We ran DFT-r2SCAN on an O atom (bonded to 2 In and 2 Zn; 2.62 Å from the defect) at an O vacancy holding one H (charge -1; as H on metal; the missing O was bonded to 2 Ga and 1 Zn; nearest metals Ga at 1.6 Å, Zn at 2.0 Å, In at 3.0 Å, Zn at 3.2 Å and Zn at 3.4 Å) in non-crystalline In–Ga–Zn oxide with [In]:[Ga]:[Zn] = 1:1:2 (remark: not checked against measurements; a learned potential made the glass; it may ionize in a larger cell; metals trap two of the electrons, and in HSE06 such forms are almost never as stable as charge +1; includes a lasting rearrangement of the glass; without the cell's charged background, about 0.2 eV higher per unit of positive charge; with the core hole its sign may differ) and found that its O 1s binding energy shift in the initial-state approximation, relative to the O mean in the pristine film is 0.16 eV and its O 1s BE shift (initial state only, same atom, defective minus pristine) is 0.34 eV.
When an O atom (bonded to 3 In and 1 Ga; 3.66 Å from the defect) at interstitial H (charge +1; as a hydroxyl; nearest metals In at 2.6 Å, In at 2.6 Å, In at 2.7 Å, Ga at 2.8 Å and Ga at 2.8 Å) in low-density non-crystalline InGaZnO₄ (mass density 5.53 g/cm³) is calculated with DFT-r2SCAN (remark: not checked against measurements; a learned potential made the glass; includes a lasting rearrangement of the glass; without the cell's charged background, about 0.2 eV higher per unit of positive charge; with the core hole its sign may differ), the O 1s binding energy shift in the initial-state approximation, relative to the O mean in the pristine film is 0.71 eV and the O 1s BE shift (initial state only, same atom, defective minus pristine) is 0.09 eV.